Formula	Symmetry	Case	Method	Remark	Result
CdSnO2	Pm	neutral Cd vacancy (site 3 of 3), 24-atom cell, from the pure elements	HSE06	doubtful: it includes the strain energy of another functional's geometry	defect formation energy 0.81 eV
SnZn2Cu4GeSe8	Amm2	-	PBEsol	-	calculated band gap 0.00 eV
Ti5Ru6Sb	Immm	(001) surface, 6.5 Å film	SevenNet-l3i5 (machine-learned potential)	-	surface energy 2.43 J/m2
Mn2WTa3	-	(101) slab, ~12 Å slab cut parallel to {310} of the cubic parent structure, with Co occupying the outermost Mn sites	HISS	doubtful: a missing or small moment may come from starting with too little spin, or none	density of states within about 0.2 eV of the Fermi level 0.512 states/eV per atom
Co2Fe3Mn	Cmmm	-	PBEsol	-	energy of formation 0.02 eV/atom
MoZrHf(100) surface	I4mm	6.7 Å thick	HSE06	doubtful: the cells may differ in a second way, such as a distortion that only some of them made, so their differences needn't come from the stated change	work function 3.30 eV
Al4CuCo3	P4/mmm	-	MACE-MPA-0 (machine-learned potential)	-	energy of formation -0.51 eV/atom
Al3CuNi(11-20) surface	R3m	6.9 Å thick	LDA	-	calculated band gap 0.00 eV
TlLaNa2I6	R3	neutral iodine vacancy (site 2 of 2), supercell size: 30 atoms	MS0	-	net spin moment of the cell 1 μB; largest spin moment on one atom 0.198 μB
AlGaSb2	C222	selenium incorporated on the antimony sublattice, substitution level 1/16	r2SCAN	-	lattice constant b 7.587 Å; lattice constant c 7.647 Å
InTlNa2S4	P2/m	zinc incorporated on the thallium sublattice, substitution level 1/4	r2SCAN	-	substitution energy 0.16 eV
AuBa2P(11-20) surface	R3m	9.1 Å thick	BEEF-vdW	-	electron affinity 2.47 eV